Simulation summary

We ran HSE06@PBE on the (010) surface of Au2O3 (Fdd2) (12.8 Å film) (remark: doubtful: the step to a band edge, which was taken from another method's bands, may not hold here) and found that its conduction band minimum below the vacuum level is 6.31 eV.
When a two-dimensional structure of Hf2ZrS3Se3 is calculated with r2SCAN, the conduction band minimum below the vacuum level is 5.06 eV.
When tetragonal InGa4As5(100) (I-4, #82) (18.2 Å film) is calculated with PBEsol, the conduction band minimum below the vacuum level is 4.14 eV.
We ran HSE03 on rock-salt ScN(001) (20.3 Å film) and found that its conduction band minimum below the vacuum level is 3.31 eV.
We ran HSE06@PBE on the (110) surface of BaSrO2 (P4/mmm) (10.9 Å film) and found that its conduction band minimum below the vacuum level is 1.00 eV.
When chalcopyrite AgGaS2(110) (I-42d, #122) (12.0 Å film) is calculated with PBE0@PBE, the conduction band minimum below the vacuum level is 3.71 eV.
When orthorhombic Cd2SeTe(100) (Pmn2_1, #31) (6.7 Å film) is calculated with r2SCAN, the conduction band minimum below the vacuum level is 3.72 eV.
We ran HSE06@PBE on the (010) surface of RbBSe3 (P21/c) (6.1 Å film) and found that its conduction band minimum below the vacuum level is 1.58 eV.
We ran PBEsol on a sheet of GeCrTe3 and found that its conduction band minimum below the vacuum level is 4.67 eV.
Experiment gives Sb2Se3 (Pnma) an electron affinity of 4.15 eV. We ran PBE+D3 on a sheet of rhombohedral Sb2Se3 (R-3m) (1 layer) and found that its conduction band minimum below the vacuum level is 4.77 eV.
We ran optB88-vdW on the (100) surface of In5P4Sb (I-4m2) (8.5 Å film) and found that its conduction band minimum below the vacuum level is 4.14 eV.
We ran PBEsol on rhombohedral Pb4SnSeTe4(11-20) (R3m, #160) (6.8 Å film) and found that its conduction band minimum below the vacuum level is 4.10 eV.
Measurements on CsI (Pm-3m) find an electron affinity of 0.1 eV. We ran PBE on cubic CsI(001) (Fm-3m, #225) (15.6 Å film) and found that its conduction band minimum below the vacuum level is 1.08 eV.
When a two-dimensional structure of monoclinic WMoTe4 (C2/m, #12) (1 layer) is calculated with PBEsol, the conduction band minimum below the vacuum level is 3.65 eV.
We ran r2SCAN on tetragonal SnSiO4(100) (I-4, #82) (5.3 Å film) and found that its conduction band minimum below the vacuum level is 4.84 eV.
When monoclinic ZnSiO3(100) (C2/m, #12) (11.8 Å film) is calculated with PBEsol, the conduction band minimum below the vacuum level is 4.91 eV.
We ran PBE on monoclinic YSc4N5(100) (C2/m, #12) (18.6 Å film) and found that its conduction band minimum below the vacuum level is 3.58 eV.
When a two-dimensional structure of monoclinic W2S3Se (P2_1/m, #11) (2 layers) is calculated with PBE+D3(BJ), the conduction band minimum below the vacuum level is 4.13 eV.
We ran PBEsol+D3 on a two-dimensional structure of monoclinic SnSSe (P2/m, #10) (1 layer) and found that its conduction band minimum below the vacuum level is 5.23 eV.
When tetragonal Li2ClF(110) (P4/mmm, #123) (7.1 Å film) is calculated with LDA, the conduction band minimum below the vacuum level is 1.32 eV.
When hexagonal-diamond Ge(0001) (P6_3/mmc, #194) (16.7 Å film, hydrogen-capped) is calculated with HSE06, the conduction band minimum below the vacuum level is 4.06 eV.
When γ-Y2Si2O7(010) (10.8 Å film) is calculated with r2SCAN, the conduction band minimum below the vacuum level is 1.92 eV.
We ran r2SCAN on orthorhombic Li2SiO3(110) (Cmc2_1, #36) (13.7 Å film) and found that its conduction band minimum below the vacuum level is 2.00 eV.
We ran PBE on the (11-20) surface of Pb4GeSeTe4 (R3m) (4.4 Å film) and found that its conduction band minimum below the vacuum level is 3.66 eV.